First-principles data

crystal & theory & remark & result \\
\hline
P4/mmm TiAl(110) on Pm-3m Ca3PN(110) & r2SCAN+rVV10 & this method failed a lab check: work of separation & work of separation 0.873 J/m^2 \\
AlTc on amorphous HfO2 & DFT (r2SCAN) & a learned potential made the glass; this method failed a lab check: effective work function on HfO₂ & Φ_m,eff 3.72 eV \\
strontium (10-10) (P63/mmc)/Sr3GeO (010) (Pnma) stack & r2SCAN+rVV10 with HSE06 band edges & this method failed a lab check: a barrier's change between two metals on one substrate & electron barrier height 0.486 eV; hole barrier height 0.171 eV \\
R-3m MgCN2(11-20) on Cm B4C(010) & r2SCAN+rVV10 & - & shortest film–substrate distance 1.51 angstrom \\
indium phosphide (111)B (F-43m)/antimony telluride (0001) (R-3m) & r2SCAN+rVV10 with HSE06 band edges & - & band offset VBM(InP) − VBM(Sb2Te3) -0.126 eV; band offset CBM(InP) − CBM(Sb2Te3) 1.04 eV \\
KHgF3 (100) (Pm-3m)/cesium hydride (100) (Fm-3m) & r2SCAN+rVV10 with HSE06 band edges & - & band offset VBM(KHgF3) − VBM(CsH) 0.149 eV; band offset CBM(KHgF3) − CBM(CsH) -0.905 eV \\
Fd-3m Si(111) on P63/mmc InSe(0001) & r2SCAN+rVV10 & - & shortest film–substrate distance 2.34 angstrom \\
tantalum diboride (0001) (P6/mmm)/copper tungsten sulfide (001) (I-42m) stack & r2SCAN+rVV10 with HSE06 band edges & this method failed a lab check: a barrier's change between two metals on one substrate & electron barrier height 0.788 eV; hole barrier height 1.51 eV \\
I4/mmm In(110) on Fd-3m LaRh2(100) & r2SCAN+rVV10 & - & work of separation 2.85 J/m^2; shortest film–substrate distance 2.67 angstrom; contact potential difference Φ(In) − Φ(LaRh2) 0.721 eV \\
In0.75Al0.25As0.75Sb0.25/In0.25Ga0.75Sb interface on GaSb(001) & HSE06 + spin-orbit coupling & - & band offset CBM(In0.25Ga0.75Sb) − CBM(In0.75Al0.25As0.75Sb0.25) 0.424 eV; band offset VBM(In0.75Al0.25As0.75Sb0.25) − VBM(In0.25Ga0.75Sb) -0.555 eV; theoretical bandgap of In0.75Al0.25As0.75Sb0.25 0.531 eV; theoretical bandgap of In0.25Ga0.75Sb 0.400 eV \\
molybdenum ditelluride (001) (P21/m) on top of gallium antimonide (110) (F-43m) & r2SCAN+rVV10 & - & shortest film–substrate distance 3.69 angstrom; interface dipole barrier 0.139 eV \\
antimony selenide (100) (Pnma)/bismuth oxychloride (001) (P4/nmm) & r2SCAN+rVV10 with HSE06 band edges & - & band offset VBM(Sb2Se3) − VBM(BiOCl) 2.70 eV; band offset CBM(Sb2Se3) − CBM(BiOCl) 0.682 eV \\
titanium nitride (100) (Fm-3m)/sodium nitrate (11-20) (R-3c) stack & r2SCAN+rVV10 with HSE06 band edges & this method failed a lab check: a barrier's change between two metals on one substrate & electron barrier height 0.703 eV; hole barrier height 4.43 eV \\
P63/mmc Ru(10-10) on P21/c La2Si2O7(001) & r2SCAN+rVV10 with HSE06 band edges & this method failed a lab check: a barrier's change between two metals on one substrate & electron barrier height 3.49 eV; hole barrier height 3.46 eV \\
R-3m LiPb(11-20) on P63/mmc SrIn2P2(0001) & r2SCAN+rVV10 with HSE06 band edges & this method failed a lab check: a barrier's change between two metals on one substrate & electron barrier height 0.860 eV; hole barrier height 0.142 eV \\
Be3Ni on amorphous SiO2 & DFT (r2SCAN) & a learned potential made the glass & Φ_m,eff 3.95 eV; work function of the separated electrode 4.30 eV; unrelaxed W_ad 1.61 J/m^2 \\